CdZnSeTe (R3m, No. 160)
functional: PET-OMAD-S (machine-learned potential)
average volume per atom: 28.0 Å³ per atom

TiMo$_{2}$ (010) (Fmmm, No. 69), 11.4 Å film
functional: PBEsol
workfunction: 4.58 eV

InAl$_{4}$P$_{3}$As$_{2}$ (Cm, No. 8)
functional: PBE
remark: doubtful
electron band mass: 0.35 m₀

HgZnTe$_{2}$ (11-20) (R3m, No. 160), 6.7 Å film
functional: PBE+D3
VBM depth below vacuum: 5.02 eV